{"compound": "tetragonal Ti3Ni2Ru", "space_group": "P4/mmm", "method": "r2SCAN", "formation energy [eV/atom]": -0.49}
{"compound": "C2H3N", "space_group": "P21/c", "method": "r2SCAN+rVV10", "formation energy [eV/atom]": -0.01}